{"compound": "otherwise clean Si (001)-2×1 surface with +3.0% in-plane lattice strain", "system": "reaction SiH2Cl* → SiH2* + Cl* (decomposition of an adsorbed fragment; the group's Cl moves to a surface Si atom that is three or more bonds from its site, and its Si atom bonds to a surface Si atom that is two bonds from its site) at the two atoms of one dimer (Si-SiH2Cl and Si-Cl), 2.51 nm² cell", "method": "r2SCAN+rVV10", "remark": "a bare dimer is flat rather than buckled in some state; on this stretched face a flat dimer may be lower", "zero-point correction to the activation barrier (from an intermediate) [eV]": -0.03}